Computed values

According to rigid-ion Morse (force field), orthorhombic Mg4O5Zn [Immm, no. 71] has a bulk modulus of 172 GPa. According to DFT-PBEsol, tetragonal Ge2HfTi3 [I4mm, no. 107] has a density of states within about 0.2 eV of the Fermi level of 0.911 states/eV per atom, a shear modulus (Hill average) of 63.43 GPa, a Young's modulus (Hill average) of 164.9 GPa, an elastic constant C11 of 176.8 GPa, an elastic constant C12 of 131.4 GPa and an elastic constant C13 of 83.68 GPa.